r²SCAN+rVV10 predicts that (tert-butylimido)tris(dimethylamido)tantalum adsorbed on a full inhibitor layer of aniline (bound by aniline → C6H6N* + ½ H2; 1.9 per nm²) on bare (0001) face of ruthenium (in-plane cell area 1.57 nm²) has a shortest distance from the molecule's H to the surface's Ru of 2.47 Å, a height of the precursor's Ta above the undisturbed layer's top heavy atom of 3.5 Å and a net Bader charge of the adsorbed molecule of 0.00 e.